Within PBEsol, MgSiPAs (R3m, #160) (+3% biaxial strain in the (0001) plane) is found to have a DOS near E<sub>F</sub> (about ±0.2 eV) of 0.336 states/eV per atom, an avg. Fermi velocity v<sub>F</sub> of 2.991 10⁵ m/s and an average in-plane normal stress (+ tensile, − compressive) of 2.598 GPa.
Within PBE, Ni2CuAl2 (P3m1) is found to have a DOS near E<sub>F</sub> (about ±0.2 eV) of 0.551 states/eV per atom.
Within PBE+D3(BJ), ordered In<sub>0.5</sub>Ga<sub>0.5</sub>As<sub>0.5</sub>Sb<sub>0.5</sub> (R3m, #160) (-2% biaxial strain in the (0001) plane) is found to have a DOS near E<sub>F</sub> (about ±0.2 eV) of 0.109 states/eV per atom.
A sheet of AuGaSeTe was studied in WC, where its DOS near E<sub>F</sub> (about ±0.2 eV) equals 0.643 states/eV per atom.
Within LDA, RuCo<sub>2</sub>Si<sub>6</sub> (P-3m1, #164) is found to have a DOS near E<sub>F</sub> (about ±0.2 eV) of 0.356 states/eV per atom.
Within WC, rock-salt zirconium mononitride (+2.4% biaxial strain in the (001) plane, other dimensions held) is found to have a DOS near E<sub>F</sub> (about ±0.2 eV) of 0.355 states/eV per atom and an avg. Fermi velocity v<sub>F</sub> of 9.607 10⁵ m/s.
BaNb<sub>3</sub>O<sub>6</sub> (R3m, #160) (-0.5% uniaxial strain along [0001]) was studied in PBE, where its DOS near E<sub>F</sub> (about ±0.2 eV) equals 0.322 states/eV per atom.
Within LDA, Ti<sub>2</sub>ZrMoC<sub>4</sub> (C2/m, #12) (-0.5% biaxial strain in the (001) plane) is found to have a DOS near E<sub>F</sub> (about ±0.2 eV) of 0.329 states/eV per atom, a total energy per atom referenced to zero strain of 1.057 meV per atom and an average in-plane normal stress (+ tensile, − compressive) of -3.296 GPa.
MoVN<sub>2</sub> (P4/mmm, #123) was studied in WC (remark: doubtful), where its DOS near E<sub>F</sub> (about ±0.2 eV) equals 0.756 states/eV per atom.
V<sub>3</sub>Mn<sub>3</sub>Ga<sub>2</sub>N<sub>2</sub> (P-4m2, #115) (-0.5% biaxial strain in the (110) plane) was studied in PBE, where its DOS near E<sub>F</sub> (about ±0.2 eV) equals 0.860 states/eV per atom, its electron spin polarization in an energy window around E<sub>F</sub> equals -2.98 %, its highest spin moment of any atom equals 1.840 μB, its total energy per atom referenced to zero strain equals 0.625 meV per atom and its average in-plane normal stress (+ tensile, − compressive) equals -1.661 GPa.
Within GFN1-xTB (tight binding), a sheet of Nb2Mo2S5Se3 (+3% biaxial strain in its plane) is found to have a DOS near E<sub>F</sub> (about ±0.2 eV) of 0.970 states/eV per atom, a total energy per atom referenced to zero strain of 14.84 meV per atom and an average in-plane stress σ<sub>2D</sub> (+ tensile, − compressive) of 2.195 N/m.
WSiC2 (P3m1) was studied in PBEsol, where its DOS near E<sub>F</sub> (about ±0.2 eV) equals 0.346 states/eV per atom.
Ti<sub>3</sub>HfCN<sub>3</sub> (R3m, #160) was studied in PBEsol, where its DOS near E<sub>F</sub> (about ±0.2 eV) equals 0.342 states/eV per atom.
Within r²SCAN, CoAg<sub>2</sub>Cu (P2/m, #10) (+1.6% biaxial strain in the (010) plane) (remark: doubtful: the cells may be in different spin or electronic states, so their differences needn't come from the stated change) is found to have a DOS near E<sub>F</sub> (about ±0.2 eV) of 0.461 states/eV per atom, an avg. Fermi velocity v<sub>F</sub> of 5.357 10⁵ m/s, an electron spin polarization in an energy window around E<sub>F</sub> of -40.89 % and a highest spin moment of any atom of 2.046 μB.
AuAg3In (R3m) (+1.5% biaxial strain in the (0001) plane, other dimensions held) was studied in rSCAN (remark: doubtful), where its DOS near E<sub>F</sub> (about ±0.2 eV) equals 0.316 states/eV per atom.
AlVAs<sub>2</sub>Br<sub>2</sub> (I-4m2, #119) (+3% biaxial strain in the (001) plane, other dimensions held) was studied in r²SCAN (remark: doubtful), where its DOS near E<sub>F</sub> (about ±0.2 eV) equals 1.117 states/eV per atom.